Calculated properties

crystal	system	method	remark	result
reaction HCOOH* → HCO* + OH* on Ru(10-15) precovered with 1.2 dmbd per nm²	1.69 nm² cell, dmbd: 2,3-dimethylbutadiene	harmonic transition-state theory on r²SCAN+rVV10//rev-vdW-DF2	the same calculation in rev-vdW-DF2 missed its lab check on clean surfaces' barriers	log10 of the reverse rate constant in s⁻¹ at 300 °C, per site at unit coverages -2.5
the reaction Si2H6* → 2 SiH3* on Si-terminated tetragonal WSi2(112) precovered with 18.5 W per nm²	1.24 nm² cell	harmonic transition-state theory on RPBE//rev-vdW-DF2	an adsorbed state may be short-lived; the layer is metastable; only an estimate, as no saddle converged; may be too fast, as any rise to the separated fragments isn't counted; a reactant or product has no intact minimum	log10 of the reverse rate constant in s⁻¹ at 300 °C, per site at unit coverages -2.0
transfer of one oxygen atom from N₂O* to the surface, leaving N₂*, on Rh(111) initially covered with 1.9 Cp rings/nm²	surface cell area 1.57 nm²	harmonic transition-state theory on RPBE//rev-vdW-DF2	-	log10 of the reverse rate constant in s⁻¹ at 300 °C, per site at unit coverages -8.5; log₁₀ of the reaction probability per gas-surface collision at 300 °C, without blocking by the layer -4.8
the reaction SiH4* → SiH3* + H* on Si-terminated Mo3Si(110) precovered with 17.7 Si per nm²	1.35 nm² cell	harmonic transition-state theory on rev-vdW-DF2	this method missed its lab check on clean surfaces' barriers; the surface itself rearranges; the layer rearranges into a lower form than its reference; the saddle has no imaginary mode on a rigid slab; the search may have missed a lower arrangement of the layer	log10 of the reverse rate constant in s⁻¹ at 300 °C, per site at unit coverages 1.3
surface step H₂O* + F* → HF* + OH* on the (100) face of iridium	-	harmonic transition-state theory on r²SCAN+rVV10//rev-vdW-DF2	the same calculation in rev-vdW-DF2 missed its lab check on barriers; a lower minimum than the products' lies just after the saddle	log10 of the reverse rate constant in s⁻¹ at 300 °C, per site at unit coverages 12.3
RuF₄(a) → RuF₃(a) + F(a) on RuAl(110)-Al/Ru	-	harmonic transition-state theory on r²SCAN+rVV10//rev-vdW-DF2	the same calculation in rev-vdW-DF2 missed its lab check on barriers; the slab's lower magnetic state isn't used	log10 of the reverse rate constant in s⁻¹ at 300 °C, per site at unit coverages 3.3
surface step SiH₄* + Cl* → SiH₃* + HCl* on the Ni/Si-terminated NiSi(111) surface at a preadsorbed Cl coverage of 6.9 nm⁻²	surface cell area 1.16 nm²	harmonic transition-state theory on optB88-vdW//rev-vdW-DF2	the same calculation in rev-vdW-DF2 missed its lab check on clean surfaces' barriers; the surface itself rearranges; DFT didn't follow the whole path	log10 of the reverse rate constant in s⁻¹ at 300 °C, per site at unit coverages 0.0
reaction SiHCl₃* → SiCl₃* + H* on Ru/Si-terminated CsCl-type RuSi(110) precovered with 14.4 Si per nm²	surface cell area 0.97 nm²	harmonic transition-state theory on rev-vdW-DF2	this method missed its lab check on clean surfaces' barriers; the surface itself rearranges	log10 of the reverse rate constant in s⁻¹ at 300 °C, per site at unit coverages 1.6
the reaction MoH2(EtCp)* → MoH(EtCp)* + H* on Mo(110)	-	harmonic transition-state theory on rev-vdW-DF2	this method missed its lab check on barriers; an adsorbate's ring lies on the surface, and has nearly left its metal	log10 of the reverse rate constant in s⁻¹ at 300 °C, per site at unit coverages 9.5
process Mo(NH)I₂(a) → Mo(HI)NI(a) on a β-Mo₂N(001) slab terminated by Mo/N	-	harmonic transition-state theory on optB88-vdW//rev-vdW-DF2	the same calculation in rev-vdW-DF2 missed its lab check on barriers; the path's real top is probably higher; only an estimate, as no saddle converged	common logarithm of the rate constant of the back reaction in s⁻¹ at 300 °C 12.4
reaction Al(CH3CH(CH2)CH3)3I* + Cu* → Al(CH3CH(CH2)CH3)2I* + Cu(CH3CH(CH2)CH3)* on Al/Cu-terminated θ-CuAl2(101)	-	harmonic transition-state theory on optB88-vdW//rev-vdW-DF2	the same calculation in rev-vdW-DF2 missed its lab check on barriers; a bond is so stretched that an adsorbate may be little more than its pieces	log10 of the reverse rate constant in s⁻¹ at 300 °C, per site at unit coverages 3.3
SiH₃Cl(ads) → SiH₃(ads) + Cl(ads) on Ni-terminated δ-Ni₂Si(100) (axes b < a < c), Si-precovered at 13.4 nm⁻²	surface cell area 1.05 nm²	harmonic transition-state theory on rev-vdW-DF2	this method missed its lab check on clean surfaces' barriers; the surface itself rearranges	log10 of the reverse rate constant in s⁻¹ at 300 °C, per site at unit coverages -3.8
dissociation of adsorbed Si₂H₆ into adsorbed SiH₃SiH₂ and adsorbed H on the Si-terminated (011) surface of PtSi (b < a < c setting) precovered with 17.7 Pt per nm²	surface cell area 1.58 nm²	harmonic transition-state theory on r²SCAN+rVV10//rev-vdW-DF2	the same calculation in rev-vdW-DF2 missed its lab check on clean surfaces' barriers; a pose with a barely broken bond is lower; an adsorbed state may be short-lived; no saddle, as the path falls straight to the products; may be too fast, as any rise to the separated fragments isn't counted; a reactant or product has no intact minimum	log10 of the reverse rate constant in s⁻¹ at 300 °C, per site at unit coverages 0.0
reaction AlCpI* → AlI* + (Cp)* on Al-terminated NiAl(100)	-	harmonic transition-state theory on rev-vdW-DF2	this method missed its lab check on barriers; the barrier may be far too high, as the path may not begin at the reactant's lowest pose; further bonds break past the saddle	log10 of the reverse rate constant in s⁻¹ at 300 °C, per site at unit coverages 1.4
H transfer from adsorbed H₂O₂ to adsorbed acac, giving Hacac* + OOH*, on Pt(111)	Hacac: acetylacetone (enol), acac: acetylacetonate	harmonic transition-state theory on rev-vdW-DF2	this method missed its lab check on barriers	log10 of the reverse rate constant in s⁻¹ at 300 °C, per site at unit coverages 13.1